Computed values

At the GGA-PBEsol level, cubic ordered Mg2Si0.25Ge0.75 (Pm-3m) shows a GH of 43.23 GPa, a Hill Young's modulus EH of 102.5 GPa, a highest zone-center phonon frequency of the computed cell of 325.9 cm-1, an energy of mixing ΔE_mix (reference states: Mg2Ge and Mg2Si, both in space group Fm-3m) of 0.016 meV atom⁻¹, a polycrystalline Poisson's ratio ν (Hill average) of 0.185 and an aggregate compressional wave velocity VP of 6.259 km s⁻¹.

According to MACE-MPA-0+D3(BJ) (machine-learned potential), MgSnN2 (I-42d) has a GH of 53.72 GPa, a Hill Young's modulus EH of 143.2 GPa, an elastic stiffness coefficient c11 of 173.7 GPa, an elastic stiffness coefficient c12 of 121.2 GPa, an elastic stiffness coefficient c13 of 127.0 GPa and an elastic stiffness coefficient c33 of 193.3 GPa.

According to SevenNet-0+D3(BJ) (machine-learned potential), monoclinic Sr4SiGeO8 (Pc) has a GH of 42.44 GPa, a Hill Young's modulus EH of 109.1 GPa, a highest zone-center phonon frequency of the computed cell of 907.3 cm-1, an energy of mixing ΔE_mix (reference states: Sr2SiO4 and Sr2GeO4, both in space group P21/c) of 4.462 meV atom⁻¹, a polycrystalline Poisson's ratio ν (Hill average) of 0.285 and an aggregate compressional wave velocity VP of 5.473 km s⁻¹.

At the PET-OMAD-S+D3(BJ) (machine-learned potential) level, monoclinic SnRhTe (P2_1/c) shows a GH of 54.34 GPa, a Hill Young's modulus EH of 140.1 GPa, a polycrystalline Poisson's ratio ν (Hill average) of 0.289, an aggregate compressional wave velocity VP of 4.490 km s⁻¹, a polycrystalline transverse sound velocity of 2.446 km s⁻¹ and a Debye temperature (elastic) of 293.1 K.